{"compound": "TaPt₂", "space_group": "I4/mmm, #139", "method": "optB86b-vdW", "lowest Γ-point phonon frequency excluding acoustic modes (imaginary reported as negative) [cm^-1]": 109.7}
{"compound": "CaRu₂SiGe", "space_group": "I4mm, #107", "method": "HISS", "lowest Γ-point phonon frequency excluding acoustic modes (imaginary reported as negative) [cm^-1]": 157.2}
{"compound": "V6Mo3MnCr2", "space_group": "Cmmm", "system": "+2.4% uniaxial strain along [010], other dimensions held", "method": "PET-OMat-S (machine-learned potential)", "lowest Γ-point phonon frequency excluding acoustic modes (imaginary reported as negative) [cm^-1]": 137.9}
{"compound": "NaCl-type gallium(II) telluride", "system": "+4.5% shear strain between [001] and [110]", "method": "HISS", "lowest Γ-point phonon frequency excluding acoustic modes (imaginary reported as negative) [cm^-1]": 46.91}